First-principles data

Ni5Ge (C2/m) / PBEsol / longitudinal sound speed in the polycrystalline material 5.865 km/s / polycrystalline shear wave velocity 2.845 km/s / Debye temperature from elastic constants 431.3 K
ordered Ga0.5Al0.5As0.75Sb0.25 (Cmm2) / r²SCAN / longitudinal sound speed in the polycrystalline material 5.182 km/s / polycrystalline shear wave velocity 3.013 km/s / Debye temperature from elastic constants 343.3 K
Ti2SrN3 (Immm) / PBEsol / longitudinal sound speed in the polycrystalline material 7.943 km/s / polycrystalline shear wave velocity 4.575 km/s / Debye temperature from elastic constants 656.2 K
ordered InAs0.25P0.25Sb0.5 (Cm) / PBEsol / longitudinal sound speed in the polycrystalline material 3.864 km/s / polycrystalline shear wave velocity 2.082 km/s / Debye temperature from elastic constants 221.5 K
Mo4TaTi (Cmmm) / PBEsol / longitudinal sound speed in the polycrystalline material 5.922 km/s / polycrystalline shear wave velocity 3.157 km/s / Debye temperature from elastic constants 419.7 K
ordered AlP0.4As0.6 (Imm2) / PBEsol / longitudinal sound speed in the polycrystalline material 6.462 km/s / polycrystalline shear wave velocity 3.619 km/s / Debye temperature from elastic constants 429.0 K
ordered Ba1.5Sr0.5PtI (Pm) / PBEsol / longitudinal sound speed in the polycrystalline material 2.651 km/s / polycrystalline shear wave velocity 1.403 km/s / Debye temperature from elastic constants 143.8 K
BaCaNb2B8 (Immm) / PBEsol / longitudinal sound speed in the polycrystalline material 8.274 km/s / polycrystalline shear wave velocity 5.293 km/s / Debye temperature from elastic constants 777.8 K
HfZrNi4B4 (Cmmm) / PBEsol / longitudinal sound speed in the polycrystalline material 7.176 km/s / polycrystalline shear wave velocity 4.188 km/s / Debye temperature from elastic constants 640.6 K
ordered Zn0.25Cd0.25Hg0.5S (I-4) / PBEsol / longitudinal sound speed in the polycrystalline material 3.827 km/s / polycrystalline shear wave velocity 1.792 km/s / Debye temperature from elastic constants 209.8 K
Mg2Cd3Se3S2 (Cm) / r²SCAN / longitudinal sound speed in the polycrystalline material 4.203 km/s / polycrystalline shear wave velocity 1.984 km/s / Debye temperature from elastic constants 223.6 K
SnHgNa2Se2S2 (C2) / PBEsol / longitudinal sound speed in the polycrystalline material 2.813 km/s / polycrystalline shear wave velocity 1.240 km/s / Debye temperature from elastic constants 136.7 K